Simulation summary

Crystal, Symmetry, Functional, Remark, Heat of formation [eV atom⁻¹]
AuAgCu2In2, P3m1, revTPSS, doubtful: it includes the strain energy of another functional's geometry, 0.00
Hg5SnSTeSe4, Cm, PBEsol, -, -0.19
Hf2Zr2CN3, R-3m, LAK, -, -1.65
VPd2Au, R-3m, SevenNet-0 (machine-learned potential), -, -0.16